Calculated properties

1. α-cristobalite SiO₂(101) surface with a single-silanol density of 4.9 nm⁻², reaction O-H* + Si(nPr)(OMe)3 → O-Si(OMe)3* + C3H8 (first ligand exchange), 1.63 nm² cell: r2SCAN+rVV10 new Si-O bond length in the product 1.62 Å